Formula	Space group	Method	Orientationally averaged effective hole mass (harmonic average) [m₀]	Modulus of rigidity (Hill average) [GPa]	Modulus of elasticity (Hill average) [GPa]	Highest Γ-point phonon frequency of the simulation cell [cm^-1]	Alloy formation enthalpy from the Cm parent compounds Zn₄SeTe₃ and Zn₄SeS₃ [meV atom⁻¹]	ν (Hill average)
Zn₄SeTe₂S	Cm, No. 8	PBEsol	0.251	26.13	68.24	284.8	30.96	0.306